orthorhombic Pt4NiCo3Fe4 [Imm2] by GAM (remark: doubtful: it includes the strain energy of another functional's geometry) -> enthalpy of mixing ΔH_mix from the P63/mmc end members FeCoPt and FeNiPt 0.433 meV atom⁻¹